Simulation summary

Formula & Symmetry & measured & Theory & ΔE$_{f}$ [eV atom⁻¹] \\
\hline
chalcopyrite AgGaSe2 & I-42d & formation enthalpy = -239.4 kJ/mol (298 K, EMF) & r2SCANh & -0.59 \\
Ti3Ru4Si & R-3m & - & r2SCAN meta-GGA & -0.89 \\
MgNiSiO4 & Pnma & - & r2SCAN+U & -2.62 \\
Ag$_{3}$Mg$_{2}$Ba & Cmcm & - & r2SCAN meta-GGA & -0.21 \\
Mn$_{2}$BaGe$_{2}$ & I4/mmm & - & r2SCAN meta-GGA & -0.49 \\
monoclinic gadolinium oxide & - & formation enthalpy = -1819.6 kJ/mol (monoclinic, 298 K) & r2SCAN+rVV10 & -3.78 \\
Ta$_{4}$BaO$_{6}$ & P4/mmm & - & r2SCAN meta-GGA & -2.67 \\
Al$_{4}$Cu$_{2}$Fe & I4/mmm & - & r2SCAN meta-GGA & -0.21 \\
Pb2P2O7 & P-1 & - & HSE06 hybrid DFT & -2.03 \\
Cs2CaCl4 & I4/mmm & - & r2SCAN+rVV10 & -2.58 \\
LaCoIn4 & Cmcm & - & r2SCAN meta-GGA & -0.36 \\
Ta$_{3}$O$_{8}$ & Pmc2$_{1}$ & - & HSE06 hybrid DFT & -2.69 \\
A15 AlMo$_{3}$ & Pm$\bar{3}$n & - & r2SCAN meta-GGA & -0.26 \\
SnGaCuS$_{4}$ & I$\bar{4}$ & - & r2SCAN meta-GGA & -0.59 \\
Mo$_{3}$TlSe$_{3}$ & P6$_{3}$/m & - & r2SCAN meta-GGA & -0.59 \\
TiFe$_{3}$Bi$_{3}$SrO$_{12}$ & R3 & - & r2SCAN+U & -2.00 \\
Sc$_{2}$ZnS$_{4}$ thiospinel & - & - & r2SCAN meta-GGA & -1.85 \\
CdMg$_{2}$O$_{3}$ & P$\bar{3}$m1 & - & r2SCAN meta-GGA & -2.36 \\
Ti$_{3}$Sr$_{4}$O$_{10}$ & I4/mmm & - & HSE06 hybrid DFT & -3.23 \\
magnesium indium sulfide & R$\bar{3}$m & - & rev-vdW-DF2 & -0.87 \\
NaInBr4 & P212121 & - & r2SCAN+rVV10 & -1.24 \\
Pr4Te3Se & R-3m & - & r2SCAN meta-GGA & -1.79 \\
Pb$_{3}$In$_{3}$RhNi$_{5}$ & Pmm2 & - & r2SCAN meta-GGA & -0.10 \\
ZrCrTe$_{4}$ & P2/m & - & rev-vdW-DF2 & -0.50 \\
Hf6ON2 & P-31m & - & r2SCAN+rVV10 & -1.57 \\
Ni4Cu4Zn & I4/mmm & - & r2SCAN meta-GGA & -0.02 \\
Ga$_{2}$Sr$_{3}$O$_{6}$ & R$\bar{3}$ & - & r2SCAN+rVV10 & -2.67 \\
ordered Cd$_{0.5}$Zn$_{0.5}$Te$_{0.75}$Se$_{0.1875}$S$_{0.0625}$ & C2 & - & HSEsol & -0.61 \\
TlBSe3 & Cc & - & r2SCAN meta-GGA & -0.30 \\
Zr$_{7}$CrSrO$_{16}$ & P1 & - & r2SCAN0 & -3.61 \\
CoCu$_{16}$Y$_{7}$O$_{32}$ & C2 & - & r2SCANh & -1.76 \\
CaGa2O4 & P21/c & - & HSE06 hybrid DFT & -2.32 \\